Computed values

Crystal; Space group; Case; Theory; Remark; Result
Nb2Ru3IrCo2; No. 25; -; SCAN; -; density of states within about 0.2 eV of the Fermi energy 0.887 states/eV per atom
MnFe2Sn3; No. 65; -; TM; doubtful; "density of states within about 0.2 eV of the Fermi energy 0.699 states/eV per atom; spin polarisation near the Fermi level -18.30 %; largest local magnetic moment (spin contribution) 3.155 μ_B"
W3Au; No. 223; [111] axis strained uniaxially by -0.8%; v2-sregTM; doubtful; density of states within about 0.2 eV of the Fermi energy 0.625 states/eV per atom
NbB2; No. 191; using the CrB2 cell parameters; LDA+SOC; -; "density of states within about 0.2 eV of the Fermi energy 0.216 states/eV per atom; mean magnitude of the group velocity on the Fermi surface 11.08 10⁵ m/s"
NbTi2Si2C5; No. 156; -; HSE06 hybrid DFT; -; density of states within about 0.2 eV of the Fermi energy 0.294 states/eV per atom
VS2; No. 186; -; rev-vdW-DF2; -; density of states within about 0.2 eV of the Fermi energy 0.733 states/eV per atom
FeCo4Pt; P6/mmm; +3% shear strain between [0001] and [11-20]; HISS; -; "density of states within about 0.2 eV of the Fermi energy 0.261 states/eV per atom; spin polarisation near the Fermi level -22.18 %; largest local magnetic moment (spin contribution) 3.367 μ_B"
hexagonal C40 TiSi2; -; +1% isotropic strain within the (10-10) plane; MS-B86bl; -; density of states within about 0.2 eV of the Fermi energy 0.387 states/eV per atom
PtAu5; P-62m; -3% uniaxial strain along [1-100]; revTPSS; -; density of states within about 0.2 eV of the Fermi energy 0.328 states/eV per atom
Sr2Ni6Sn; No. 12; [100] axis strained by +1%, remaining dimensions unchanged; HSE03; -; "density of states within about 0.2 eV of the Fermi energy 0.357 states/eV per atom; E_strain 0.590 meV per atom; uniaxial tensile stress (negative in compression) 1.065 GPa"
PdHg6; No. 166; -; r2SCAN meta-GGA; -; density of states within about 0.2 eV of the Fermi energy 0.320 states/eV per atom
Hf3ScP4; No. 156; -; DFT (PBEsol); -; density of states within about 0.2 eV of the Fermi energy 0.317 states/eV per atom
CuAlOSe; No. 129; under an applied pressure of 0.5 GPa; HSE03; -; density of states within about 0.2 eV of the Fermi energy 0.137 states/eV per atom
Hf2GaC; No. 160; -; r2SCAN meta-GGA; doubtful: the average over energy may be far from the value at the Fermi level itself, and can even change the other way; density of states within about 0.2 eV of the Fermi energy 0.240 states/eV per atom
Ca4Zn2N2BiSb; No. 123; -; DFT (PBEsol); -; "density of states within about 0.2 eV of the Fermi energy 0.101 states/eV per atom; isotropic shear modulus μ (Hill approximation) 49.01 GPa; modulus of elasticity (Hill average) 119.2 GPa; C11 113.1 GPa; C12 34.55 GPa; C13 53.11 GPa"
Hf3Ir; No. 223; -; r2SCAN meta-GGA; -; density of states within about 0.2 eV of the Fermi energy 1.100 states/eV per atom
SbGa3N2P2; No. 156; using the SbAl3N2P2 cell parameters; MS-B86bl; -; density of states within about 0.2 eV of the Fermi energy 0.187 states/eV per atom
Pd2CuIn4; No. 12; under an applied pressure of 1 GPa; r2SCAN meta-GGA; -; density of states within about 0.2 eV of the Fermi energy 0.340 states/eV per atom
HfV2N; No. 129; -; HSE06 hybrid DFT; -; density of states within about 0.2 eV of the Fermi energy 0.656 states/eV per atom
L12 Ni3Pt; -; -; DFT-LDA; -; "density of states within about 0.2 eV of the Fermi energy 1.730 states/eV per atom; spin polarisation near the Fermi level -51.60 %; largest local magnetic moment (spin contribution) 0.555 μ_B"
HfAu4Zn; No. 216; -; r2SCAN meta-GGA; -; density of states within about 0.2 eV of the Fermi energy 0.345 states/eV per atom
NbSi; No. 65; -; DFT-LDA; -; "density of states within about 0.2 eV of the Fermi energy 0.515 states/eV per atom; mean magnitude of the group velocity on the Fermi surface 7.260 10⁵ m/s"
LaRu2Si2; No. 139; using the URu2Si2 cell parameters; LDA+U; -; density of states within about 0.2 eV of the Fermi energy 0.446 states/eV per atom
Cu2AuGaSe4; No. 121; +2% isotropic strain within the (100) plane; DFT-LDA; doubtful: the average over energy may be far from the value at the Fermi level itself, and can even change the other way; density of states within about 0.2 eV of the Fermi energy 0.606 states/eV per atom